Simulation summary

1. In-Ga-Zn oxide (amorphous, 1:1:2 metal atomic ratio), O atom (bonded to 2 In and 2 Zn; 3.44 Å from the defect) at interstitial H (charge +1; as a hydroxyl; nearest metals Zn at 2.4 Å, Zn at 2.6 Å, Zn at 2.9 Å, In at 2.9 Å and In at 3.4 Å): r2SCAN (remark: such values missed their lab check; a learned potential made the glass) quadrupole coupling C_Q of ¹⁷O 1.98 MHz, field-gradient asymmetry η 0.76
2. underdense amorphous InGaZnO₄ of density 4.75 g/cm³, O atom (bonded to 2 In, 1 Ga and 1 Zn; 2.95 Å from the defect) at an O vacancy holding one H (charge +1; as H on metal; the missing O was bonded to 2 In and 1 Ga; nearest metals Ga at 1.9 Å, In at 2.1 Å, In at 2.5 Å, Ga at 3.3 Å and In at 3.7 Å): LAK on r2SCAN geometries (remark: such values missed their lab check; a learned potential made the glass) quadrupole coupling C_Q of ¹⁷O 2.12 MHz
3. amorphous Ga-Zn oxide (Ga:Zn = 1:5), O atom (bonded to 1 Ga and 3 Zn; 3.86 Å from the defect) at an O vacancy (charge +2; the missing O was bonded to 1 Ga and 2 Zn; nearest metals Zn at 2.3 Å, Zn at 2.6 Å, Zn at 2.7 Å, Zn at 2.7 Å and Ga at 3.1 Å): HSE06 on r2SCAN geometries (remark: such values missed their lab check; a learned potential made the glass; includes a lasting rearrangement of the glass) quadrupole coupling C_Q of ¹⁷O -2.83 MHz
4. amorphous In-Ga oxide (In:Ga = 1:1), O atom (bonded to 2 In and 1 Ga; 3.55 Å from the defect) at an O vacancy (charge +2; the missing O was bonded to 1 In and 2 Ga; nearest metals Ga at 1.9 Å, In at 2.5 Å, Ga at 2.7 Å, In at 3.4 Å and Ga at 3.5 Å): LAK on r2SCAN geometries (remark: such values missed their lab check; a learned potential made the glass; includes a lasting rearrangement of the glass) quadrupole coupling C_Q of ¹⁷O 4.95 MHz
5. amorphous In-Ga-Zn oxide (In:Ga:Zn = 1:2:1), O atom (bonded to 2 Ga and 1 Zn at 1.86 to 1.96 Å), defect-free, quenched sample 3: r2SCAN (remark: such values missed their lab check; a learned potential made the glass) quadrupole coupling C_Q of ¹⁷O 5.04 MHz, field-gradient asymmetry η 0.55
6. In-Ga-Zn oxide (amorphous, 3:1:1 metal atomic ratio), O atom (bonded to 4 In; 3.53 Å from the defect) at interstitial H (charge +1; as a hydroxyl; nearest metals In at 2.6 Å, In at 2.7 Å, Zn at 2.9 Å, In at 2.9 Å and In at 3.1 Å): HSE06 on r2SCAN geometries (remark: such values missed their lab check; a learned potential made the glass; the sign means little, as η is near 1) quadrupole coupling C_Q of ¹⁷O -2.61 MHz
7. amorphous gallium zinc oxide with an atomic Ga:Zn ratio of 2:1, O atom (bonded to 3 Ga; 3.28 Å from the defect) at an O vacancy (charge +2; the missing O was bonded to 3 Ga; nearest metals Ga at 2.0 Å, Ga at 2.2 Å, Ga at 2.4 Å, Zn at 3.1 Å and Ga at 3.1 Å): LAK on r2SCAN geometries (remark: such values missed their lab check; a learned potential made the glass) quadrupole coupling C_Q of ¹⁷O 4.41 MHz
8. In-Ga-Zn oxide (amorphous, 1:1:4 metal atomic ratio), O atom (bonded to 1 In, 1 Ga and 2 Zn; 3.76 Å from the defect) at an O vacancy (charge +2; the missing O was bonded to 1 Ga and 3 Zn; nearest metals Zn at 2.2 Å, Zn at 2.4 Å, Ga at 2.4 Å, Zn at 2.6 Å and Ga at 3.1 Å): HSE06 on r2SCAN geometries (remark: such values missed their lab check; a learned potential made the glass) quadrupole coupling C_Q of ¹⁷O -2.27 MHz